| Formula | Symmetry | Theory | Calculated minimum direct band gap (G0W0+SOC) [eV] | Lowest direct bandgap relative to the fundamental bandgap (one-shot GW with spin-orbit interaction) [eV] |
|---|---|---|---|---|
| magnesium telluride | F-43m | G0W0@r2SCAN (with r2SCAN's spin-orbit coupling added) | 3.93 | 0.00 |
| boron oxyfluoride | Pbca | G0W0@r2SCAN | 13.41 | 0.00 |
| SrSiB2O6 | R-3 | G0W0@r2SCAN (with r2SCAN's spin-orbit coupling added) | 9.26 | 0.24 |
| ordered BeTe0.25Se0.75 | P-43m | G0W0@r2SCAN (with r2SCAN's spin-orbit coupling added) | 3.31 | 0.00 |
| Ba3Be4Si4B4O21 | Pc | G0W0@r2SCAN (with r2SCAN's spin-orbit coupling added) | 9.45 | 0.18 |
| Sr2SiB2O7 | P-421m | G0W0@r2SCAN (with r2SCAN's spin-orbit coupling added) | 8.37 | 0.15 |
| TlLaO3 | P63cm | G0W0@r2SCAN (with r2SCAN's spin-orbit coupling added) | 2.66 | 0.08 |
| ordered ZnSe0.5S0.5 | P-4m2 | G0W0@r2SCAN (with r2SCAN's spin-orbit coupling added) | 3.00 | 0.00 |
| Ba3BO4F | I4/mcm | G0W0@r2SCAN (with r2SCAN's spin-orbit coupling added) | 5.84 | 0.13 |
| Be4ZnTe5 | I-4m2 | G0W0@r2SCAN (with r2SCAN's spin-orbit coupling added) | 2.82 | 0.00 |
| CaGaB2O5(OH) | Pna21 | G0W0@r2SCAN (with r2SCAN's spin-orbit coupling added) | 7.51 | 0.04 |
| BAsO3 | Pna21 | G0W0@r2SCAN (with r2SCAN's spin-orbit coupling added) | 8.15 | 0.19 |
| zinc germanium nitride | P-4m2 | G0W0@r2SCAN (with r2SCAN's spin-orbit coupling added) | 2.69 | 0.00 |
| BiZn2AlTe2 | P3m1 | G0W0@r2SCAN (with r2SCAN's spin-orbit coupling added) | 0.83 | 0.00 |
| inverse spinel magnesium indium sulfide | Imma | G0W0@r2SCAN (with r2SCAN's spin-orbit coupling added) | 2.36 | 0.02 |
| NbBiBa2O6 | R-3 | G0W0@r2SCAN (with r2SCAN's spin-orbit coupling added) | 3.13 | 0.04 |
| wurtzite beryllium telluride | - | G0W0@r2SCAN (with r2SCAN's spin-orbit coupling added) | 3.77 | 0.66 |
| Ni2In-type Cs2Pt | P63/mmc | G0W0@r2SCAN (with r2SCAN's spin-orbit coupling added) | 1.57 | 0.34 |
| monoclinic indium germanate | - | G0W0@r2SCAN (with r2SCAN's spin-orbit coupling added) | 4.57 | 0.00 |
| MgBeTeS | R3m | G0W0@r2SCAN (with r2SCAN's spin-orbit coupling added) | 3.78 | 0.35 |
| SnBa2 | Fm-3m | G0W0@r2SCAN (with r2SCAN's spin-orbit coupling added) | 0.63 | 0.00 |
| InZnSbTe | Cc | G0W0@r2SCAN (with r2SCAN's spin-orbit coupling added) | 0.94 | 0.00 |
| thorium tellurite | P21/c | G0W0@r2SCAN (with r2SCAN's spin-orbit coupling added) | 5.30 | 0.12 |
| ZrMgN2 | I41/amd | G0W0@r2SCAN (with r2SCAN's spin-orbit coupling added) | 1.64 | 0.00 |